Crystal & Space group & Case & Functional & Result \\
\hline
magnesium bismuth oxide MgBi$_{2}$O$_{4}$ & C2/m, monoclinic & (010) surface, slab thickness = 5.0 Å & PBEsol & surface energy γ 1.04 J m⁻² \\
intermetallic MnFe$_{2}$PdNi$_{2}$ (110) surface & P4/mmm, tetragonal & slab thickness = 7.4 Å & r2SCAN & work function 4.55 eV \\